First-principles data

DFT (LDA) run on HgF2 (space group Pnma, no. 62) finished: polycrystalline shear modulus in the Voigt-Reuss-Hill approximation = 30.17 GPa, E_Hill = 83.65 GPa, isotropic Poisson ratio (VRH) = 0.386, longitudinal wave velocity of the polycrystalline aggregate = 3.881 km/s, polycrystalline transverse sound velocity = 1.670 km/s, Debye temperature from elastic constants = 244.0 K
PET-OMat-S (machine-learned potential) run on CaScIn6 (space group P4/mmm, no. 123) finished: polycrystalline shear modulus in the Voigt-Reuss-Hill approximation = 18.37 GPa, E_Hill = 48.32 GPa, stiffness matrix element C11 = 64.45 GPa, stiffness matrix element C12 = 34.67 GPa, stiffness matrix element C13 = 32.91 GPa, stiffness matrix element C33 = 62.03 GPa
EAM (force field) run on Ta3W (space group Immm, no. 71) finished: polycrystalline shear modulus in the Voigt-Reuss-Hill approximation = 84.47 GPa, E_Hill = 224.2 GPa, isotropic Poisson ratio (VRH) = 0.327, longitudinal wave velocity of the polycrystalline aggregate = 4.352 km/s, polycrystalline transverse sound velocity = 2.207 km/s, Debye temperature from elastic constants = 284.2 K
PET-OMAD-S (machine-learned potential) run on BeHgZn2Se4 (space group R3m) finished: polycrystalline shear modulus in the Voigt-Reuss-Hill approximation = 22.22 GPa, E_Hill = 59.33 GPa, stiffness matrix element C11 = 88.86 GPa, stiffness matrix element C12 = 41.19 GPa, stiffness matrix element C13 = 40.77 GPa, stiffness matrix element C33 = 122.5 GPa